We ran PBEsol on HSE06 geometries on an oxygen dopant on a carbon site in zinc-blende silicon carbide (3C polytype, charge +1, spin 1/2, about Td symmetry, nucleus: Si with 4 C at 1.87 to 1.89 Å, 3.09 Å from the atom with the most spin, mean of 12 alike) (remark: the cell is far too small for this state) and found that its Voronoi atomic spin population ρ is 0.009 electrons.
When an oxygen monovacancy in monoclinic hafnium oxide (P2_1/c, #14) (charge +1, spin 1/2, on the O site with 3 Hf at a mean 2.08 Å, about C1 symmetry, nucleus: Hf with 6 O at 2.03 to 2.17 Å, 4.1 Å from the atom with the most spin) is calculated with DFT-HSE06, the Voronoi atomic spin population ρ is 0.184 electrons, the l = 0 projected spin population in the atom's PAW sphere is 0.003 electrons, the PAW-sphere p spin population of the atom is 0.005 electrons and the d-orbital spin population in the atom's PAW sphere is 0.057 electrons.
We ran r2SCAN on HSE06 geometries on a complex of a substitutional zinc impurity and the fluorine interstitial in diamond cubic silicon (charge 0, spin 1/2, about Cs symmetry, nucleus: Si with 4 Si at 2.35 to 2.36 Å, 6.09 Å from the atom with the most spin, mean of 2 alike) and found that its Voronoi atomic spin population ρ is 0.025 electrons.